Simulation summary

## La2Rh4InSb3 (P-4m2)
r²SCAN results
ΔE_f: -0.91 eV/atom

## Ta2MoIr (Fm-3m, #225)
r²SCAN results
ΔE_f: -0.44 eV/atom

## NiPt6Ga2 (C2/m, #12)
r²SCAN results
ΔE_f: -0.37 eV/atom

## ZnNiTe (R3m, #160)
r2SCAN+rVV10 results
ΔE_f: -0.28 eV/atom

## Li4BiCuO6 (C2)
r²SCAN results
ΔE_f: -1.53 eV/atom

## Sc4SeS3 (P63/mmc, #194)
r²SCAN results
ΔE_f: -2.06 eV/atom

## KSbIF3 (P-1, #2)
r²SCAN results
ΔE_f: -2.27 eV/atom

## FrB3H8 (Cmcm, #63)
r2SCAN+rVV10 results
ΔE_f: -0.27 eV/atom

## VFeSi (Pnma, #62)
r²SCAN results
ΔE_f: -0.42 eV/atom

## KSr2YI8 (P2/m)
r2SCAN+rVV10 results
ΔE_f: -1.75 eV/atom

## La2FeCuC (P4/mmm, #123)
r²SCAN results
ΔE_f: -0.11 eV/atom

## Na2SiO2(OH)2·5H2O (P21, #4)
r2SCAN+rVV10 results
ΔE_f: -1.46 eV/atom
observed: Na2SiO3(H2O)6 (phase not stated): formation enthalpy = -3316 kJ/mol, or -1.4321 eV/atom (298 K)

## FeSe4O10 (Pnc2)
r2SCAN+U results
ΔE_f: -0.87 eV/atom

## BaYb2Se4 (Pnma, #62)
r2SCAN+rVV10 results
ΔE_f: -2.07 eV/atom

## Ni5AuGa4 (P4/mmm, #123)
r²SCAN results
ΔE_f: -0.29 eV/atom

## Ca2PdAu3Zn4 (P-4m2, #115)
r²SCAN results
ΔE_f: -0.56 eV/atom

## Sc2VMoO6 (R3, #146)
r2SCAN+U results
ΔE_f: -3.05 eV/atom

## K2VBr2F4 (Fmmm)
r2SCAN+U results
ΔE_f: -2.59 eV/atom

## SmAsO4 (I41/a)
r²SCAN results
ΔE_f: -2.60 eV/atom

## quadruple perovskite TmCu3Mn4O12 (Im-3)
r2SCAN+U results
ΔE_f: -1.87 eV/atom

## Sr4NiCoFe2O12 (Cm, #8)
r2SCAN+U results
ΔE_f: -2.03 eV/atom

## Fe5Rh3 (Cmmm)
r²SCAN results
ΔE_f: -0.21 eV/atom

## C18H16BrFO2 (P1, #1)
r2SCAN+rVV10 results
ΔE_f: -0.15 eV/atom

## Ca2Pt3Al4Ge (P-4m2, #115)
r²SCAN results
ΔE_f: -0.92 eV/atom

## FeRuP (P4/nmm, #129)
r²SCAN results
ΔE_f: -0.41 eV/atom

## Cs2Au2GeS4 (Fddd, #70)
r2SCAN+rVV10 results
ΔE_f: -0.83 eV/atom

## Y3CoAl3Ge2 (P-62m, #189)
r²SCAN results
ΔE_f: -0.77 eV/atom

## Ti2TaAl5 (I4/mmm, #139)
r²SCAN results
ΔE_f: -0.38 eV/atom

## CaGaAs (Cmcm, #63)
r²SCAN results
ΔE_f: -0.96 eV/atom

## Cs2VBr4 (I4/mmm, #139)
r2SCAN+U+rVV10 results
ΔE_f: -1.71 eV/atom

## Na2LiNp3S6 (C2/m)
r²SCAN results
ΔE_f: -1.92 eV/atom

## Ti2Co3Pt3 (Pmmm, #47)
r²SCAN results
ΔE_f: -0.63 eV/atom